Simulation summary

We ran rev-vdW-DF2//r2SCAN+rVV10 on O2 adsorbed at the a-SiO2 surface with an F density of 4.1 per nm² (coverage 0.69 per nm², intact) (remark: not checked against measurements; one small patch, and a learned potential made the glass; the surface is metastable, as it has a lower form) and found that its adsorption energy (negative if bound) is -0.16 eV.